DFT results

Calculations on palladium diselenide [P6_3/mmc] (at 3 GPa) with AM05 (remark: doubtful: it includes the strain energy of another functional's geometry) yield a H − H(1T) of 265.6 meV per atom.
Calculations on hafnium(IV) selenide [Pa-3] (at 2 GPa) with PBE+D3(BJ) yield a H − H(1T) of 284.1 meV per atom.